Relaxed structures from a DFT study of the reaction SiH3* → SiH2* + H* (decomposition of an adsorbed fragment; the group's H moves to a surface Ga atom that is two bonds from its site, and its Si atom bonds to a surface Sb atom that is bonded to its site) at two bonded surface atoms (Ga-SiH3 and Sb-H) on otherwise clean GaSb(110)

They can include metastable forms and reference structures, such as a clean host or a free molecule. Learned potentials proposed many of the starting structures, and made any amorphous part.

A slab (Ga30H16Sb30Si), relaxed in r2SCAN+rVV10 with the first 24 atoms held:
77
Lattice="12.9505 0 0 0 12.2098 0 0 0 27.5" pbc="T T F"
H 2.158 3.586 6
H 6.475 3.586 6
H 10.792 3.586 6
H 2.158 9.691 6
H 6.475 9.691 6
H 10.792 9.691 6
H 0 0.906 6.122
H 4.317 0.906 6.122
H 8.634 0.906 6.122
H 0 7.011 6.122
H 4.317 7.011 6.122
H 8.634 7.011 6.122
Ga 0 0 7.404
Ga 4.317 0 7.404
Ga 8.634 0 7.404
Sb 2.158 4.579 7.404
Sb 6.475 4.579 7.404
Sb 10.792 4.579 7.404
Ga 0 6.105 7.404
Ga 4.317 6.105 7.404
Ga 8.634 6.105 7.404
Sb 2.158 10.684 7.404
Sb 6.475 10.684 7.404
Sb 10.792 10.684 7.404
Ga 2.16 2.96 9.497
Ga 6.473 2.974 9.517
Ga 10.792 2.968 9.517
Ga 2.169 9.076 9.519
Ga 6.471 9.073 9.514
Ga 10.79 9.075 9.514
Sb 0 1.44 9.58
Sb 4.32 1.44 9.579
Sb 8.63 1.449 9.57
Sb 4.318 7.542 9.591
Sb 0.004 7.559 9.569
Sb 8.633 7.552 9.575
Sb 2.166 4.492 11.66
Sb 6.477 4.483 11.7
Sb 10.788 4.484 11.703
Ga 4.329 6.023 11.744
Ga 8.629 6.018 11.71
Ga 12.946 6.01 11.69
Sb 2.165 10.565 11.722
Sb 6.483 10.572 11.706
Sb 10.781 10.582 11.699
Ga 0.001 12.096 11.705
Ga 4.324 12.101 11.705
Ga 8.63 12.122 11.699
Sb 4.36 1.461 13.842
Sb 8.622 1.474 13.839
Sb 12.94 1.457 13.845
Ga 2.174 2.931 13.794
Sb 12.944 7.6 13.817
Ga 10.787 3.003 13.919
Ga 6.488 3.056 13.944
Sb 4.336 7.499 13.927
Sb 8.618 7.55 13.875
Ga 6.449 9.093 13.93
Ga 10.764 9.11 13.921
Ga 2.214 9.083 13.953
Ga 12.771 5.645 15.519
Ga 0 11.662 15.517
Ga 4.322 11.671 15.524
Ga 8.636 11.68 15.513
Ga 8.591 5.547 15.572
Sb 2.221 4.602 15.859
Ga 4.525 6.049 16.14
Sb 6.46 4.241 16.302
Sb 10.751 4.237 16.309
Sb 2.159 10.393 16.283
Sb 6.483 10.386 16.271
Sb 10.788 10.379 16.273
H 2.002 3.519 17.158
Si 4.24 7.05 18.297
H 3.006 7.866 18.432
H 5.404 7.887 18.692
H 4.138 5.922 19.266

A slab (Ga30H16Sb30Si), relaxed in r2SCAN+rVV10 with the first 24 atoms held:
77
Lattice="12.9505 0 0 0 12.2098 0 0 0 27.5" pbc="T T F"
H 2.158 3.586 6
H 6.475 3.586 6
H 10.792 3.586 6
H 2.158 9.691 6
H 6.475 9.691 6
H 10.792 9.691 6
H 0 0.906 6.122
H 4.317 0.906 6.122
H 8.634 0.906 6.122
H 0 7.011 6.122
H 4.317 7.011 6.122
H 8.634 7.011 6.122
Ga 0 0 7.404
Ga 4.317 0 7.404
Ga 8.634 0 7.404
Sb 2.158 4.579 7.404
Sb 6.475 4.579 7.404
Sb 10.792 4.579 7.404
Ga 0 6.105 7.404
Ga 4.317 6.105 7.404
Ga 8.634 6.105 7.404
Sb 2.158 10.684 7.404
Sb 6.475 10.684 7.404
Sb 10.792 10.684 7.404
Ga 2.157 2.965 9.516
Ga 6.474 2.962 9.507
Ga 10.795 2.972 9.516
Ga 2.152 9.079 9.524
Ga 6.471 9.071 9.509
Ga 10.804 9.077 9.516
Sb 0.001 1.44 9.584
Sb 4.313 1.438 9.583
Sb 8.637 1.449 9.565
Sb 0.004 7.542 9.584
Sb 4.311 7.553 9.571
Sb 8.638 7.56 9.571
Sb 2.158 4.505 11.69
Sb 6.494 4.482 11.679
Sb 10.793 4.474 11.7
Ga 4.338 6 11.686
Ga 8.648 6.02 11.698
Ga 12.933 6.023 11.73
Sb 2.147 10.553 11.742
Sb 6.476 10.594 11.683
Sb 10.792 10.582 11.706
Ga 0.006 12.117 11.725
Ga 4.297 12.104 11.717
Ga 8.64 12.111 11.682
Sb 8.656 1.442 13.824
Ga 2.205 2.971 13.849
Sb 4.313 7.563 13.805
Sb 4.366 1.462 13.868
Sb 12.948 1.49 13.872
Ga 6.524 3.01 13.881
Ga 10.777 3.038 13.943
Sb 12.907 7.492 13.901
Sb 8.627 7.553 13.857
Ga 6.475 9.109 13.887
Ga 10.807 9.093 13.919
Ga 2.103 9.059 13.977
Ga 8.603 5.53 15.523
Ga 4.315 11.648 15.526
Ga 8.64 11.655 15.51
Ga 12.947 11.672 15.529
Ga 4.797 6.077 15.875
Sb 1.752 4.471 16.072
Ga 12.525 6.049 16.086
Sb 6.497 4.188 16.255
Sb 10.682 4.219 16.3
Sb 2.152 10.383 16.3
Sb 6.478 10.352 16.252
Sb 10.794 10.369 16.275
H 1.485 3.191 17.166
H 12.705 6.976 17.325
Si 3.222 6.005 17.603
H 2.286 7.096 17.965
H 3.57 5.188 18.794

A slab (Ga30H16Sb30Si), relaxed in r2SCAN+rVV10 with the first 24 atoms held:
77
Lattice="12.9505 0 0 0 12.2098 0 0 0 27.5" pbc="T T F"
H 2.158 3.586 6
H 6.475 3.586 6
H 10.792 3.586 6
H 2.158 9.691 6
H 6.475 9.691 6
H 10.792 9.691 6
H 0 0.906 6.122
H 4.317 0.906 6.122
H 8.634 0.906 6.122
H 0 7.011 6.122
H 4.317 7.011 6.122
H 8.634 7.011 6.122
Ga 0 0 7.404
Ga 4.317 0 7.404
Ga 8.634 0 7.404
Sb 2.158 4.579 7.404
Sb 6.475 4.579 7.404
Sb 10.792 4.579 7.404
Ga 0 6.105 7.404
Ga 4.317 6.105 7.404
Ga 8.634 6.105 7.404
Sb 2.158 10.684 7.404
Sb 6.475 10.684 7.404
Sb 10.792 10.684 7.404
Ga 2.156 2.952 9.496
Ga 6.476 2.971 9.522
Ga 10.787 2.977 9.52
Ga 2.152 9.073 9.511
Ga 6.488 9.075 9.52
Ga 10.79 9.077 9.518
Sb 4.325 1.438 9.581
Sb 8.635 1.448 9.572
Sb 12.938 1.443 9.576
Sb 8.638 7.542 9.586
Sb 12.948 7.549 9.579
Sb 4.32 7.561 9.564
Sb 2.137 4.486 11.656
Sb 6.471 4.5 11.705
Sb 10.792 4.473 11.714
Ga 4.304 5.999 11.667
Ga 8.643 6.017 11.736
Ga 12.928 6.024 11.718
Sb 2.152 10.593 11.688
Sb 6.515 10.571 11.719
Sb 10.776 10.565 11.72
Ga 4.337 12.086 11.7
Ga 8.648 12.143 11.716
Ga 12.931 12.102 11.699
Sb 4.305 7.618 13.747
Sb 4.323 1.438 13.843
Sb 8.625 1.52 13.847
Ga 2.148 2.901 13.773
Sb 12.914 1.436 13.855
Ga 6.423 3.053 13.937
Sb 8.641 7.493 13.941
Sb 12.941 7.517 13.873
Ga 2.098 9.111 13.892
Ga 10.798 9.071 13.941
Ga 10.806 3.058 13.979
Ga 6.497 9.094 13.954
Ga 4.298 11.645 15.521
Ga 12.938 11.637 15.538
Ga 8.629 11.707 15.503
Ga 8.873 5.446 15.611
Sb 2.133 4.586 15.814
Ga 4.175 6.166 15.866
Ga 12.866 6.082 16.083
Sb 2.151 10.34 16.269
Sb 6.479 10.401 16.28
Sb 10.762 10.379 16.279
Sb 6.945 3.869 16.431
Sb 11.023 4.249 16.353
H 2.325 3.62 17.205
H 0.142 6.992 17.326
Si 5.811 5.944 17.492
H 6.792 7.054 17.628
H 5.325 5.537 18.835

A slab (Ga30H16Sb30Si), relaxed in r2SCAN+rVV10 with the first 24 atoms held:
77
Lattice="12.9505 0 0 0 12.2098 0 0 0 27.5" pbc="T T F"
H 2.158 3.586 6
H 6.475 3.586 6
H 10.792 3.586 6
H 2.158 9.691 6
H 6.475 9.691 6
H 10.792 9.691 6
H 0 0.906 6.122
H 4.317 0.906 6.122
H 8.634 0.906 6.122
H 0 7.011 6.122
H 4.317 7.011 6.122
H 8.634 7.011 6.122
Ga 0 0 7.404
Ga 4.317 0 7.404
Ga 8.634 0 7.404
Sb 2.158 4.579 7.404
Sb 6.475 4.579 7.404
Sb 10.792 4.579 7.404
Ga 0 6.105 7.404
Ga 4.317 6.105 7.404
Ga 8.634 6.105 7.404
Sb 2.158 10.684 7.404
Sb 6.475 10.684 7.404
Sb 10.792 10.684 7.404
Ga 2.156 2.95 9.488
Ga 6.472 2.978 9.532
Ga 10.79 2.978 9.522
Ga 2.164 9.076 9.516
Ga 6.495 9.078 9.52
Ga 10.774 9.079 9.519
Sb 4.324 1.439 9.581
Sb 12.94 1.44 9.576
Sb 8.632 1.456 9.571
Sb 8.634 7.533 9.588
Sb 4.326 7.557 9.574
Sb 12.946 7.563 9.568
Sb 2.145 4.484 11.646
Sb 6.479 4.483 11.733
Sb 10.778 4.473 11.716
Ga 4.321 5.987 11.682
Ga 8.632 6.028 11.747
Ga 12.923 6.008 11.685
Sb 2.163 10.598 11.694
Sb 6.516 10.573 11.716
Sb 10.761 10.582 11.708
Ga 4.354 12.095 11.706
Ga 12.929 12.094 11.697
Ga 8.635 12.164 11.721
Ga 2.157 2.833 13.713
Sb 12.896 1.425 13.848
Sb 4.359 7.616 13.766
Sb 12.921 7.624 13.791
Sb 4.366 1.433 13.864
Sb 8.606 1.522 13.871
Ga 2.169 9.12 13.905
Ga 6.575 9.09 13.942
Ga 10.697 9.091 13.921
Ga 6.436 3.101 14.028
Ga 10.79 3.052 13.978
Sb 8.641 7.426 13.958
Ga 12.747 5.681 15.493
Ga 4.33 11.629 15.536
Ga 12.939 11.627 15.525
Ga 8.634 11.704 15.528
Sb 2.173 4.568 15.729
Ga 4.186 6.232 15.928
Ga 8.779 5.893 16.149
Sb 2.16 10.345 16.275
Sb 6.499 10.369 16.292
Sb 10.769 10.367 16.278
Sb 10.839 4.237 16.355
Sb 6.96 3.971 16.488
H 2.123 3.646 17.159
H 8.737 6.9 17.341
Si 5.442 5.606 17.773
H 6.308 6.611 18.432
H 4.581 4.917 18.771
